We ran DFT-LDA on LaMnGe [Pmmn] (spins parallel) and found that its magnetic moment per atom is 0.59 μ_B/atom.
When MnAlSbS [R3m] is calculated with HSEsol (remark: not the ground state), the magnetic moment per atom is 1.25 μ_B/atom.
When SrFeCr2O8 [P-3m1] (+2% uniaxial strain along [11-20], other dimensions held) is calculated with DFT (PBEsol), the magnetic moment per atom is 0.33 μ_B/atom.
When Au2MnSiS3Te [Cm] is calculated with r2SCAN meta-GGA, the magnetic moment per atom is 0.62 μ_B/atom.
We ran MS-B86bl on Cr8InGa [P4/m] and found that its magnetic moment per atom is 0.00 μ_B/atom.
We ran DFT (PBEsol) on Cs2CrClBr5 [I4mm] (+1.2% biaxial strain in the (001) plane) and found that its magnetic moment per atom is 0.23 μ_B/atom.
We ran DFT (PBEsol) on Nb2MnPd9 [P4/mmm] and found that its magnetic moment per atom is 0.42 μ_B/atom.
We ran r²SCAN+SOC on MgMn2Rh3 [P4/mmm] and found that its magnetic moment per atom is 1.35 μ_B/atom.
We ran WC on CrFe5Al2 [I4/mmm] and found that its magnetic moment per atom is 0.50 μ_B/atom.
When SrRuO3 [Pnma] is calculated with HSE06 hybrid DFT, the magnetic moment per atom is 0.40 μ_B/atom. When it is measured, the saturation moment per atom is 0.32 μB.
When CrRhF6 [P-31c] (on the lattice of CuRhF6) is calculated with HSE06 hybrid DFT, the magnetic moment per atom is 0.38 μ_B/atom.
When CoPt3Ni4 [Imm2] (+2% biaxial strain in the (100) plane, other dimensions held) is calculated with r2SCAN meta-GGA, the magnetic moment per atom is 0.82 μ_B/atom.
We ran WC on V2Ni3 [Cmcm] and found that its magnetic moment per atom is 0.23 μ_B/atom.
We ran TASK on AuCoCl3 [Cmc21] and found that its magnetic moment per atom is 0.60 μ_B/atom.
We ran DFT (PBEsol) on MnCr2PbSe6 [R3] and found that its magnetic moment per atom is 0.90 μ_B/atom.
We ran r²SCAN+rVV10 on MnPt2Se6 [C2/m] (spins alternating (001) planes) and found that its magnetic moment per atom is 0.00 μ_B/atom.
We ran DFT (PBEsol) on Fe3Pt2Ni5 [P4/mmm] and found that its magnetic moment per atom is 1.14 μ_B/atom.
We ran DFT (PBEsol) on Mn3Co2Ni7 [Pmmm] (at 8 GPa) and found that its magnetic moment per atom is 1.05 μ_B/atom.
We ran r2SCAN meta-GGA on Ni6Mn5Fe [C2/m] (remark: doubtful: it relaxed to a cell whose proportions differ from the given one's by over 8%) and found that its magnetic moment per atom is 2.23 μ_B/atom.
We ran DFT (PBEsol) on Ta4CrMn3 [P4/mmm] and found that its magnetic moment per atom is 0.06 μ_B/atom.
We ran DFT (PBEsol) on MnGa4 [Im-3m] (+3% shear strain between [110] and [001]) (remark: not the ground state) and found that its magnetic moment per atom is 0.11 μ_B/atom.
When Fe2B [I4/mcm] (at 4.5 GPa) is calculated with PBEsol+SOC, the magnetic moment per atom is 1.04 μ_B/atom. Experiment gives Fe2B (I4/mcm) at ambient pressure a saturation moment per atom of 1.27 μB (extrapolated to 0 K).
We ran DFT-LDA on FeRh4CuGa2 [P4/mmm] and found that its magnetic moment per atom is 0.55 μ_B/atom.
When V3MnGa2C2 [P-3m1] (P-3m1 order with 17% unlike pairs) is calculated with r2SCAN meta-GGA, the magnetic moment per atom is 0.35 μ_B/atom.
When Co2NiCu [P4mm] is calculated with WC, the magnetic moment per atom is 0.92 μ_B/atom.
We ran r2SCAN meta-GGA on Ni2AuAl [F-43m] (on the lattice of Ni2AuSn) and found that its magnetic moment per atom is 0.00 μ_B/atom.
We ran r2SCAN meta-GGA on U4ReOsAl6 [P-3m1] and found that its magnetic moment per atom is 0.91 μ_B/atom.
We ran AM05+SOC on NpH3 [P-3m1] and found that its magnetic moment per atom is 0.00 μ_B/atom.
We ran DFT (PBEsol) on Rh6MnCuGa8 [I4/mmm] and found that its magnetic moment per atom is 0.13 μ_B/atom.
When Mo2CrNiN [P4/mmm] (on the lattice of Mo2CrPtN) is calculated with MN15-L (remark: doubtful), the magnetic moment per atom is 0.23 μ_B/atom.
When EuCo4P3 [P4/mmm] is calculated with PBEsol+U, the magnetic moment per atom is 0.88 μ_B/atom.
We ran LC-ωPBE on Lu3FeO6 [Cmc21] and found that its magnetic moment per atom is 0.50 μ_B/atom.